## BiNiO2F in Cc
HSE results
calculated energy gap: 3.51 eV

## Mg₂GaSbN₄ in Pmn2₁
GW (G0W0@HSE06) results
calculated energy gap: 3.34 eV

## Pt₄Au₅P in Cmcm
r²SCAN results
calculated energy gap: 0.00 eV

## Cd₃IrO₆ in Ia3̄
HSE results
calculated energy gap: 1.59 eV

## AlW3N5 in Pmn21
HSE results
calculated energy gap: 0.00 eV

## LiCrO₂ in C2/c
r2SCAN+U results
calculated energy gap: 3.21 eV

## BaMo₃O₁₀ in P2₁/c
HSE results
calculated energy gap: 3.88 eV

## Mn2GaGe in P4/mmm
r²SCAN results
calculated energy gap: 0.00 eV

## LaAg₃Sb₂ in P2/c
r2SCAN+rVV10 results
remark: without spin-orbit coupling
calculated energy gap: 0.12 eV

## RbAgSnBi₂ in P3̄m1
r²SCAN results
calculated energy gap: 0.00 eV

## GeMoO₅ in P2₁/c
r2SCAN+rVV10 results
calculated energy gap: 1.47 eV

## HfPtSi in Pnma
r²SCAN results
calculated energy gap: 0.00 eV

## HgSe₂S₄ in C2
HSE results
calculated energy gap: 2.25 eV

## BaCdSe2 in Pnma
HSE results
calculated energy gap: 2.07 eV

## ThGaSi in P6/mmm
HSE results
calculated energy gap: 0.00 eV

## TlAgF₄ in I4₁/a
GW (G0W0@HSE06) results
calculated energy gap: 2.24 eV

## ZnGa₂O₂ in P6₃/mmc
r²SCAN results
calculated energy gap: 0.00 eV

## Ti7Si3 in I4
r²SCAN results
calculated energy gap: 0.00 eV

## ZnGa₂HfS₆ in P3̄1m
r2SCAN+rVV10 results
calculated energy gap: 1.11 eV

## Ba3Ti3O6(BO3)2 in P31m, no spin
r2SCAN+rVV10 results
calculated energy gap: 2.91 eV

## Fe2O3 in P-6m2
HSE results
calculated energy gap: 3.90 eV
measured: Fe2O3 (α, corundum type, R-3c): band gap 2.1 eV

## Sr₂PdO₃ in Immm
HSE results
calculated energy gap: 2.05 eV

## Sn₂NbTe₆ in P6₃/mmc
r2SCAN+rVV10 results
calculated energy gap: 0.00 eV

## 2H-AlP
HSE results
calculated energy gap: 2.66 eV
measured: AlP (zincblende, F-43m): band gap 2.45 eV (298 K, indirect)